Simulation summary

InGaZnO₄ quenched into the amorphous state at 3 K ps⁻¹, O atom (of a hydroxyl; neighbours Zn at 2.02 Å (which has 4 O), In at 2.17 Å (5 O), In at 2.32 Å (5 O); H at 0.990 Å; 0.99 Å from the defect) at interstitial H (charge -1; as a hydroxyl; nearest metals In at 2.5 Å, Zn at 2.6 Å, In at 2.6 Å, Ga at 2.8 Å and Zn at 2.8 Å) by HSE06 on r2SCAN geometries (remark: such values missed their lab check; a learned potential made the glass; it may ionize in a larger cell; metals trap two of the electrons, and in HSE06 such forms are almost never as stable as charge +1) => C_Q(¹⁷O) -4.67 MHz, quadrupolar asymmetry parameter η_Q 0.30
reaction of the ZrO₂ model cluster Zr(OH)₃-OZr(OH)₃ with two molecules of HF in water that breaks the Zr–O bond, microsolvated by 3 additional H2O, c(preassociated etchant) = 1 mol/L, entering ligand first adds to the metal center by ωB97M-V/SMD//B3LYP-D4 (remark: this method missed its lab check; includes the metal's uptake of water; the metal may hold too few waters; forms with a further bridge, which can be much lower, were left out) => electronic energy of the entrance-channel complex relative to the separated-reactant asymptote -159.1 kJ/mol, electronic energy of TS1 (Zr–F bond formation and H transfer) relative to the separated reactants -128.1 kJ/mol, electronic energy of INT1 (scissile bond intact, new group other than water bound to the metal) relative to the isolated reactants -219.7 kJ/mol, electronic energy of the second transition state relative to the separated reactants (Zr-F forms and 2 H transfers) -179.3 kJ/mol, electronic energy, with respect to the isolated reactants, of the second intermediate with the bond unbroken and a new group other than H2O bound to the metal centre -268.5 kJ/mol, ΔE‡ of TS3 for 2 H transfers, measured from the separated reactants -206.2 kJ/mol
surface reaction SiClF_ads → SiCl_ads + F_ads on NiSi(111), Ni/Si termination by harmonic transition-state theory on optB88-vdW//rev-vdW-DF2 (remark: the same calculation in rev-vdW-DF2 missed its lab check on barriers; the surface itself rearranges) => base-10 logarithm of the forward reaction rate constant in s⁻¹ at 200 °C 6.7, base-10 logarithm of the forward reaction rate constant in s⁻¹ at 300 °C 7.7, base-10 logarithm of the forward reaction rate constant in s⁻¹ at 400 °C 8.4, log10 k_b (s⁻¹ per site, unit coverages) at 300 °C 2.0
wurtzite GaN with B on 8.33% of the cation sites, (0001) film at -2% biaxial strain, one quasi-random Ga44B4N48 cell by r2SCAN+rVV10 (remark: this method missed its lab check) => ε_∞,⊥ 5.23, out-of-plane optical dielectric constant (parallel to c) 5.59
B82-Zr2Al (P63/mmc) by rev-vdW-DF2 => maximum phonon frequency without non-analytical term correction (NAC) 301 cm⁻¹, zero-point vibrational energy 0.034 eV/atom, vibrational contribution to the molar entropy at 298 K, per mole of formula units 94.7 J/(mol K)
amorphous indium gallium oxide with an atomic In:Ga ratio of 3:1, In atom (bonded to 5 O; 2.58 Å from the defect) at interstitial H (charge +1; as a hydroxyl; nearest metals Ga at 2.4 Å, In at 2.5 Å, Ga at 2.5 Å, In at 2.6 Å and In at 3.3 Å) by HSE06 on r2SCAN geometries (remark: such values missed their lab check, which had only other elements; a learned potential made the glass) => QCC C_Q for In-115 -51 MHz
adsorbed PCl₃ on the hydroxylated (1̄11) surface of monoclinic ZrO₂, with 4.5 bridging OH groups per nm², coverage 0.75 per nm², reacted: split into PCl (on O) and 2 × Cl (on Zr), 2 P-Cl bonds opened by rev-vdW-DF2//r2SCAN+rVV10 (remark: not checked against measurements; other products may be lower) => reactive adsorption energy E_ads vs. gas-phase adsorbate (more negative = stronger binding) -1.72 eV
zinc-blende GeSi, Sn(Si) center, ordered structure, neutral charge state, defect concentration 1×10²⁰ cm⁻³ by HSE06 (partly with r2SCAN force constants) + T-matrix and Boltzmann transport (remark: the same calculation in r2SCAN missed its lab check; the real, disordered material conducts heat much less well) => average rate of phonon scattering by defects at 0.5 THz 0.017 ns⁻¹, average rate of phonon scattering by defects at 1 THz 0.36 ns⁻¹, average rate of phonon scattering by defects at 1.5 THz 3.7 ns⁻¹, average rate of phonon scattering by defects at 2 THz 72 ns⁻¹, average rate of phonon scattering by defects at 3 THz 60 ns⁻¹, average rate of phonon scattering by defects at 4 THz 39 ns⁻¹
NH₃* → NH₂* + H* on the Mo/Si-terminated (110) surface of tetragonal MoSi₂ by r2SCAN+rVV10//rev-vdW-DF2 (remark: not checked against measurements) => reaction energy for separately adsorbed reactants and products 0.11 eV
a-Al₂O₃ with an OH site density of 7.2 sites/nm², reaction Ru(chd)(CO)3 → Ru(chd)(CO)2* + CO (Ru(chd)(CO)3 = tricarbonyl(1,3-cyclohexadiene)ruthenium), cell footprint 1.11 nm² by optB88-vdW//r2SCAN+rVV10 (remark: r2SCAN+rVV10 missed its lab check on barriers; one patch of a glass that a learned potential made; other bonds change too; the slab has a lower form) => activation energy from the adsorbed state 1.44 eV, ΔE_TS (vs. separated reactants) 0.36 eV
gas-phase reaction LaEt3 → LaHEt2 + C2H4 by ωB97M(2)//PBE0-D3(BJ) (remark: not checked against measurements) => molar enthalpy of reaction, Δ_rH_m, at 298 K 120.8 kJ/mol
ZrO₂:Ce (Pca2₁, Ce on 6.25% of cation sites), (111) epitaxial film, biaxial strain of +3%, alloy modelled by one Zr₃₀Ce₂O₆₄ SQS, spatially uniform switching by oxygen transit through the metal planes, via Pbcm by PBEsol (remark: not checked against measurements) => polarization reversal barrier 159.8 meV per formula unit, reaction energy of polarization switching, E_final − E_initial, without dopant rearrangement -8.7 meV per formula unit, spontaneous polarisation along c, taken as half the switched charge 77.2 μC/cm²
pristine Ru(0001), (cyclopentadienyl)tris(dimethylamido)hafnium adsorbed on a full inhibitor layer of butanoic acid (bound by nPrCOOH → C4H7O2* + ½ H2; 6.3 per nm²), less one molecule per cell,, cell footprint 1.57 nm² by r2SCAN+rVV10 (remark: not checked against measurements) => molecular adsorption energy (negative if bound) -0.67 eV
the Al vacancy on fcc Al(111), in a larger cell of 150 sites, ideal cut by PBEsol (remark: not checked against measurements) => formation energy referenced to the bulk 0.53 eV
Al/Ir-terminated IrAl(110) with adsorbed Al(CH₂CHCH₂)Cl₂ by RPBE//rev-vdW-DF2 (remark: the same calculation in rev-vdW-DF2 missed its lab check on binding energies) => adsorption Gibbs free energy ΔG_ads(T, p) at T = 200 °C and p = 10 Pa, harmonic approximation 0.12 eV, adsorption Gibbs free energy ΔG_ads(T, p) at T = 300 °C and p = 10 Pa, harmonic approximation 0.43 eV, adsorption Gibbs free energy ΔG_ads(T, p) at T = 400 °C and p = 10 Pa, harmonic approximation 0.74 eV
the reaction BH3* + F* → BH2* + HF* on Ir(111) precovered with 7.8 F per nm², 1.03 nm² cell by rev-vdW-DF2 (remark: this method missed its lab check on clean surfaces' barriers) => E_act vs. separately adsorbed reactants 0.59 eV, TS energy shift, covered minus clean surface, gas-referenced 0.10 eV